Computed values

According to GGA-PBE, Y2CO (R-3m) (remark: doubtful) has an electronic DOS in a window of about ±0.2 eV centered on the Fermi energy of 0.117 states/eV per atom.

According to vdW-DF-cx, the lonsdaleite Ge(0001) surface (9.9 Å thick hydrogen-passivated film) has a calculated min. direct gap of 0.213 eV.

At the GGA-PBEsol level, an ultrathin sheet of HfPtS₄ (P2/m) (1L) (remark: doubtful: the cell's symmetry or starting geometry may have kept it from a lower structure) shows a me* of 0.36 m0.

According to BLYP+D3(BJ), the ilmenite-type MgSnO₃(0001) surface (9.5 Å thin film) has an E_vac − E_VBM of 5.77 eV.